First-principles data

ωB97M-V/SMD//B3LYP-D4 run on Si–Si hydrolysis of SiH(OH)2-SiH3 (silicon cluster model, aqueous, NH3-assisted), explicit solvation by 3 further H2O, 1 mol dm⁻³ etchant, by an associative mechanism (remark: this method missed its lab check; the change with temperature is unreliable) finished: Gibbs free energy barrier at 80 °C (largest rise from the reactants or any preceding minimum) = 65.1 kJ mol⁻¹, log10(k_Eyring/s⁻¹) per bond at 80 °C with 1 mol/L etchant = 3.2
ωB97M-V/SMD//B3LYP-D4 run on cleavage of the Si–O bond in Si(OH)3-OH by OH⁻ in aqueous solution, explicit solvation by 6 further H2O, 1 mol dm⁻³ etchant, by an associative mechanism (remark: this method missed its lab check; the change with temperature is unreliable) finished: Gibbs free energy barrier at 80 °C (largest rise from the reactants or any preceding minimum) = 57.3 kJ mol⁻¹, log10(k_Eyring/s⁻¹) per bond at 80 °C with 1 mol/L etchant = 4.4
ωB97M-V/SMD//B3LYP-D4 run on Si–N bond cleavage in the silicon nitride cluster model Si(NH2)(OH)2-NHSiH3 by HF with HCl in aqueous solution, with 3 extra water molecules treated explicitly, 1 mol L⁻¹ preassembled etchant, via an associative pathway (remark: this method missed its lab check; the change with temperature is unreliable; probably overstates the barrier, as another protonated group would leave first; rough, as its top isn't a saddle; ωB97M-V's Si-N barriers are far below those from measured etch rates) finished: Gibbs free energy barrier at 80 °C (largest rise from the reactants or any preceding minimum) = 24.1 kJ mol⁻¹, log10 of the reaction rate per bond in 1/s from the Eyring equation at 80 °C with the preassociated etchant complex at 1 M = 9.3
ωB97M-V/SMD//B3LYP-D4 run on HF/HCl-induced Si–N scission in Si(CH3)(OH)2-NHSiH3 (a cluster mimicking SiCN) in aqueous medium, with 3 extra water molecules treated explicitly, 1 mol L⁻¹ preassembled etchant, via an associative pathway (remark: this method missed its lab check; the change with temperature is unreliable; ωB97M-V's Si-N barriers are far below those from measured etch rates) finished: Gibbs free energy barrier at 80 °C (largest rise from the reactants or any preceding minimum) = 32.6 kJ mol⁻¹, log10 of the reaction rate per bond in 1/s from the Eyring equation at 80 °C with the preassociated etchant complex at 1 M = 8.0
ωB97M-V/SMD//B3LYP-D4 run on Si–Ge bond oxidation in SiF3-Ge(GeH3)3 (SiGe cluster model) by aqueous H2O2, 3 additional explicit water molecules, 1 M etchant, stepwise oxidation (remark: this method missed its lab check; the change with temperature is unreliable; ωB97M-V's barriers for Ge and SiGe are far above those from measured etch rates) finished: Gibbs free energy barrier at 80 °C (largest rise from the reactants or any preceding minimum) = 79.2 kJ mol⁻¹, log10(k_Eyring/s⁻¹) per bond at 80 °C with 1 mol/L etchant = 1.2
ωB97M-V/SMD//B3LYP-D4 run on HCl-mediated Ge–O cleavage of GeF3-OSiH3 in water (cluster model for the oxide of SiGe), with 3 extra water molecules treated explicitly, 1 mol L⁻¹ preassembled etchant, via an associative pathway (remark: this method missed its lab check; the change with temperature is unreliable) finished: Gibbs free energy barrier at 80 °C (largest rise from the reactants or any preceding minimum) = 39.2 kJ mol⁻¹, log10 of the reaction rate per bond in 1/s from the Eyring equation at 80 °C with the preassociated etchant complex at 1 M = 7.1
ωB97M-V/SMD//B3LYP-D4 run on aqueous cleavage of the Si-H bond of SiH-H on an edge of a ten-atom cage cut from silicon and capped with H, as on a (100) face (a cluster model of silicon) by acid hydrolysis with H3O⁺, explicit solvation by 3 extra waters, 1 molar etchant, direct channel, not via an adduct (remark: this method missed its lab check; the change with temperature is unreliable; probably too high, as the hydronium must stay beside the bond) finished: Gibbs free energy barrier at 80 °C (largest rise from the reactants or any preceding minimum) = 145.5 kJ mol⁻¹, log10(k_Eyring/s⁻¹) per bond at 80 °C with 1 mol/L etchant = -8.7, Gibbs free energy barrier at 160 °C (largest rise from the reactants or any preceding minimum) = 160.7 kJ mol⁻¹, log10(k_Eyring/s⁻¹) per bond at 160 °C with 1 mol/L etchant = -6.4
ωB97M-V/SMD//B3LYP-D4 run on Si–Si bond oxidation in SiH2(OH)-SiF3 (Si cluster model) by aqueous HO2⁻, 3 additional explicit water molecules, 1 M etchant, stepwise oxidation (remark: this method missed its lab check; the change with temperature is unreliable; counts from a minimum that may not be reached) finished: Gibbs energy of activation at 80 °C taken as the largest increase from the reactants or any preceding minimum on or off the reaction path = 66.3 kJ mol⁻¹, log10(k_Eyring/s⁻¹) per bond at 80 °C with 1 mol/L etchant = 3.1
ωB97M-V/SMD//B3LYP-D4 run on the aqueous cleavage of the Si-O bond of Si(NH2)(OH)2-OSiH3 (a cluster model of silicon oxynitride) by two HF, 3 further explicit waters, etchant at 1 mol/L, its parts already together, associative path (remark: this method missed its lab check; the change with temperature is unreliable; probably overstates the barrier, as another protonated group would leave first) finished: Gibbs free energy barrier at 80 °C (largest rise from the reactants or any preceding minimum) = 40.9 kJ mol⁻¹, log10 of the reaction rate per bond in 1/s from the Eyring equation at 80 °C with the preassociated etchant complex at 1 M = 6.8
ωB97M-V/SMD//B3LYP-D4 run on aqueous Ge–Ge bond scission in the Ge model cluster Ge(GeH3)(OH)F–GeH3 by HF, explicit solvation by 3 further H2O, 1 mol dm⁻³ etchant, by an associative mechanism (remark: this method missed its lab check; the change with temperature is unreliable; ωB97M-V's barriers for Ge and SiGe are far above those from measured etch rates) finished: Gibbs free energy barrier at 80 °C (largest rise from the reactants or any preceding minimum) = 148.6 kJ mol⁻¹, log10(k_Eyring/s⁻¹) per bond at 80 °C with 1 mol/L etchant = -9.1
ωB97M-V/SMD//B3LYP-D4 run on HCl attack on an Al(NH2)2(NH3)-NHAl(NH2)2(NH3) cluster representing AlN with Al–N bond rupture in aqueous medium, direct reaction with 1 M pre-associated etchant without forming an adduct, 3 extra explicit solvent waters (remark: this method missed its lab check; the change with temperature is unreliable; the metal has fewer neighbors than in many solids, so may react far more easily than its film; the metal may hold too few waters; ωB97M-V's barriers on metals are below measured ones; forms with a further bridge, which can be much lower, were left out) finished: Gibbs free energy barrier at 80 °C (largest rise from the reactants or any preceding minimum) = 100.6 kJ mol⁻¹, log10 of the reaction rate per bond in 1/s from the Eyring equation at 80 °C with the preassociated etchant complex at 1 M = -2.0
ωB97M-V/SMD//B3LYP-D4 run on the aqueous cleavage of the Ti-O bond of Ti(OH)3-OTi(OH)3 (a cluster model of TiO2) by water, 1 further explicit water, in pure water, hydrolysis (remark: this method missed its lab check; the change with temperature is unreliable; the metal has fewer neighbors than in many solids, so may react far more easily than its film; the metal may hold too few waters; ωB97M-V's barriers on metals are below measured ones; forms with a further bridge, which can be much lower, were left out) finished: Gibbs free energy barrier at 80 °C (largest rise from the reactants or any preceding minimum) = 53.0 kJ mol⁻¹, log10(k_Eyring/s⁻¹) per bond at 80 °C in pure water = 5.0, Gibbs free energy barrier at 160 °C (largest rise from the reactants or any preceding minimum) = 66.4 kJ mol⁻¹, log10(k_Eyring/s⁻¹) per bond at 160 °C in pure water = 4.9
ωB97M-V/SMD//B3LYP-D4 run on aqueous cleavage of the Ti-N bond of Ti(OOH)(OH)2-NHTi(OH)3 (a cluster model of titanium nitride in peroxide) by HF with H3O⁺, microsolvated by 3 additional H2O, c(preassociated etchant) = 1 mol/L, entering ligand first adds to the metal center (remark: this method missed its lab check; the change with temperature is unreliable; the metal has fewer neighbors than in many solids, so may react far more easily than its film; the metal may hold too few waters; ωB97M-V's barriers on metals are below measured ones; forms with a further bridge, which can be much lower, were left out) finished: Gibbs free energy barrier at 80 °C (largest rise from the reactants or any preceding minimum) = 31.7 kJ mol⁻¹, log10 of the reaction rate per bond in 1/s from the Eyring equation at 80 °C with the preassociated etchant complex at 1 M = 8.2
ωB97M-V/SMD//B3LYP-D4 run on acid hydrolysis of the Si–Br bond in Si(SiH3)3–Br (a cluster model of halogen-etched silicon) by H3O⁺ in aqueous solution, explicit solvation by 6 further H2O, 1 mol dm⁻³ etchant, by an associative mechanism (remark: this method missed its lab check; the change with temperature is unreliable; probably too high, as the hydronium must stay beside the bond) finished: Gibbs free energy barrier at 80 °C (largest rise from the reactants or any preceding minimum) = 48.3 kJ mol⁻¹, log10(k_Eyring/s⁻¹) per bond at 80 °C with 1 mol/L etchant = 5.7, Gibbs free energy barrier at 160 °C (largest rise from the reactants or any preceding minimum) = 65.2 kJ mol⁻¹, log10(k_Eyring/s⁻¹) per bond at 160 °C with 1 mol/L etchant = 5.1
ωB97M-V/SMD//B3LYP-D4 run on Si–N bond cleavage by aqueous H2F3⁻ in the silicon nitride cluster model Si(NH2)2(OH)-N(SiH3)2, explicit solvation by 3 further H2O, 1 mol dm⁻³ etchant, by an associative mechanism (remark: this method missed its lab check; the change with temperature is unreliable; probably overstates the barrier, as another protonated group would leave first; ωB97M-V's Si-N barriers are far below those from measured etch rates) finished: Gibbs free energy barrier at 80 °C (largest rise from the reactants or any preceding minimum) = 80.9 kJ mol⁻¹, log10(k_Eyring/s⁻¹) per bond at 80 °C with 1 mol/L etchant = 0.9
ωB97M-V/SMD//B3LYP-D4 run on the aqueous cleavage of the Si-Si bond of SiF3-Si(SiH3)(GeH3)2 (a cluster model of SiGe) by OH⁻, 3 further explicit waters, etchant at 1 mol/L, associative path (remark: this method missed its lab check; the change with temperature is unreliable) finished: Gibbs free energy barrier at 80 °C (largest rise from the reactants or any preceding minimum) = 50.2 kJ mol⁻¹, log10(k_Eyring/s⁻¹) per bond at 80 °C with 1 mol/L etchant = 5.4